First-principles data

compound	symmetry	case	theory	remark	result
diamond-cubic C	No. 227	silicon hopping between interstitial positions, q = 0, unpaired electrons: 2	HSE06	If the spin changes on the way, to 0 unpaired electrons, the barrier in r2SCAN could be as low as 4.75 eV; If the spin changes on the way, to 0 unpaired electrons, the barrier in HSE06 could be as low as 4.83 eV, or lower if opposite spins part	ΔEm for 3D migration 6.77 eV
zinc-blende BAs	No. 216	aluminum hopping between interstitial positions, q = +3	r2SCAN	-	ΔEm for 3D migration 2.11 eV
HfO2	-	Ag migration by the interstitial mechanism, monoclinic, charge +2, unpaired electrons: 1	HSE06	this method missed its lab check	migration energy barrier Em within the (1 0 0) plane 2.85 eV
InP (indium phosphide)	-	titanium hopping between interstitial positions, q = +2, unpaired electrons: 2	RPA+ on HSE06's orbitals	-	ΔEm for three-dimensional migration 1.15 eV
AlN (aluminum nitride)	-	diffusion of aluminum-site beryllium via aluminum vacancies, q = -4	r2SCAN	The guest and the vacancy have formal charges of one sign, so they may repel, and be kept together only by the definition	2D migration barrier in the (0 0 1) plane 2.15 eV; energy of the highest saddle point for an impurity jump 1.80 eV; upper bound to the energy barrier for migration in three dimensions 2.45 eV
3C-SiC	-	manganese hopping between interstitial positions, q = +1	RPA+ on r2SCAN's orbitals	At the highest saddle the closed shell isn't the lowest electronic state; If the spin changes on the way, to 4 unpaired electrons, the barrier in r2SCAN could be as low as 2.45 eV; If the spin changes on the way, to 4 unpaired electrons, the barrier in HSE06 could be as low as 2.24 eV; If the spin changes on the way, to 2 unpaired electrons, the barrier in r2SCAN in the smaller cell could be as low as 3.25 eV; this method missed its lab check	ΔEm for three-dimensional migration 3.78 eV
zircon-type HfSiO4	-	diffusion of oxygen-site fluorine via oxygen vacancies, q = +1	CCSD(T) embedded in RPA+	In earlier runs, with structures that HSE06 relaxed itself, its barrier was 4.30 eV, so r2SCAN's may not suit this or the later methods; this method missed its lab check	ΔEm for three-dimensional migration 4.42 eV
β-Si3N4	-	magnesium hopping between interstitial positions, q = +2	CCSD(T) embedded in RPA+	this method missed its lab check	barrier height for migration in the [0 0 1] direction 0.10 eV